First-principles data

Compound  Space group  Case  Functional  Remark  Result
ZrTiSi2(100) surface  P2_1/m, monoclinic  10.3 Å film  DFT-r2SCAN  -  work function φ 3.56 eV
TiSiO4 (titanium orthosilicate)  I4_1md, tetragonal  (110) surface plane, 8.8 Å film  revPBE  doubtful: it includes the strain energy of another functional's geometry  specific surface energy 0.47 J/m²